First-principles data

aqueous cleavage of the Sn-O bond of Sn(OH)3-OIn(OH)2(H2O) (a cluster model of an oxide of In, Ga, Zn or Sn, such as IGZO or ITO) by HCl, 3 further explicit waters, etchant at 1 mol/L, its parts already together, a path on which the metal first binds the new group | ωB97M-V/SMD//B3LYP-D4 (remark: this method missed its lab check; includes the metal's uptake of water; the metal may hold too few waters; forms with a further bridge, which can be much lower, were left out) | ΔE_el(separated reactants → reactant complex) -203.4 kJ mol⁻¹ | TS1 electronic energy relative to the free reactants (Sn-Cl bond forms) -188.2 kJ mol⁻¹ | electronic energy, with respect to the isolated reactants, of the intermediate with the bond unbroken and a new group other than H2O bound to the metal centre -215.9 kJ mol⁻¹ | electronic energy of the second transition state (Sn–O bond breaking) with respect to the isolated reactants -157.4 kJ mol⁻¹ | ΔE_el(separated reactants → product complex) -169.3 kJ mol⁻¹